At the HSE06 hybrid DFT level, a neutral vacancy on the W sublattice (V_{W}) in WTiSiGe3 (C2) (relative to the pure elements, supercell of 36 atoms) (remark: doubtful: it includes the strain energy of another functional's geometry) shows a defect formation energy of 1.61 eV.
At the PET-OMat-S (machine-learned potential) level, a neutral H interstitial defect (H_{i}) in BaRh2Zn (R3m) (relative to the pure elements, supercell of 32 atoms) shows a defect formation energy of -0.46 eV.
At the OFR2 level, a neutral vacancy on the Hf sublattice (V_{Hf}) in Hf2TaPt9 (P4/mmm) (relative to the pure elements, supercell of 24 atoms) (remark: doubtful: it includes the strain energy of another functional's geometry) shows a defect formation energy of 3.27 eV.
According to SevenNet-0 (machine-learned potential), a neutral Zn-on-Zr antisite in ZrAuZn4 (P6/mmm) (36-atom cell, from the pure elements) has a defect formation energy of 1.19 eV.
At the DFT (PBEsol) level, a neutral Ta vacancy (site 4 of 5) in Hf2Ta5MoC6 (P1) (28-atom cell, from the pure elements) shows a defect formation energy of 5.54 eV.
According to HSE06 hybrid DFT, a neutral vacancy on the Sb sublattice (V_{Sb}) (next to 4 Sc, 4 Y and 1 Zr) in YSc2ZrSb2 (I4mm) (relative to the pure elements, supercell of 30 atoms) (remark: doubtful: it includes the strain energy of another functional's geometry) has a defect formation energy of 4.47 eV.
According to DFT (PBEsol), a neutral Pd-on-Pt antisite defect (Pd_{Pt}) (site 1 of 2) in Ba6Pt2PdAu (R3) (relative to the pure elements, supercell of 30 atoms) has a defect formation energy of 0.53 eV.
According to r2SCAN+rVV10, a neutral vacancy on the O sublattice (V_{O}) in Na2Pd3O4 (Immm) (relative to the pure elements, supercell of 36 atoms) has a defect formation energy of 3.19 eV.
At the r2SCAN meta-GGA level, a neutral Ga-on-Pt antisite in Pt3In8Ga (Pm-3m) (24-atom cell, from the pure elements) shows a defect formation energy of 1.85 eV.
According to r2SCAN meta-GGA, a neutral vacancy on the Sn sublattice (V_{Sn}) (site 2 of 2) in Pb5Sn3Te8 (Cmmm) (relative to the pure elements, supercell of 32 atoms) has a defect formation energy of 1.30 eV.
According to MACE-MPA-0 (machine-learned potential), a neutral vacancy on the Na sublattice (V_{Na}) in ilmenite-type NaMnCl3 (relative to the pure elements, supercell of 30 atoms) has a defect formation energy of 2.74 eV.
According to MACE-MPA-0 (machine-learned potential), a neutral vacancy on the Cu sublattice (V_{Cu}) in AgCu6 (R-3) (Cu-rich environment, 28 atoms per supercell) has a defect formation energy of 0.90 eV.
At the HSE06 hybrid DFT level, a neutral Zn-on-Mg antisite defect (Zn_{Mg}) (site 1 of 3) in Mg7Zn (P-6m2) (Zn-rich environment, 48 atoms per supercell) (remark: doubtful: it includes the strain energy of another functional's geometry) shows a defect formation energy of -0.01 eV.
At the HSE06 hybrid DFT level, a neutral Mg vacancy (next to 3 S and 1 Se) in MgCdSSe (Cm) (36-atom cell, from the pure elements) (remark: doubtful: it includes the strain energy of another functional's geometry) shows a defect formation energy of 6.44 eV.
At the DFT (PBEsol) level, a neutral O interstitial defect (O_{i}) in MnAu2Al (P6_3/mmc) (relative to the pure elements, supercell of 32 atoms) (remark: doubtful) shows a defect formation energy of -2.55 eV.
According to optPBE-vdW, a neutral vacancy on the As sublattice (V_{As}) (next to 2 Nb, 3 P and 1 Ta) in Ta2Nb2As5P3 (Cm) (relative to the pure elements, supercell of 36 atoms) has a defect formation energy of 2.77 eV.